First-principles data

We ran HSE06 on iron replacing molybdenum (Fe_Mo) in 2H-MoTe2 (remark: this charge state isn't settled) and found that its distance from the Fe atom to its nearest neighbour, Te (charge -2) is 2.62 Å and its displacement of the Fe atom from the lattice site (charge -2) is 0.01 Å.